| compound | symmetry | method | density of states at the Fermi energy [per eV per atom] |
|---|---|---|---|
| LaRh2Pd3 | Cmmm, No. 65 | r2SCAN | 0.85 |
| La3Pd4Ge2Si2 | Immm | r2SCAN | 0.67 |
| SrY4In5 | P4/mmm | r2SCAN | 0.56 |
| Sc2Ni7 | P63/mmc, No. 194 | r2SCAN | 0.79 |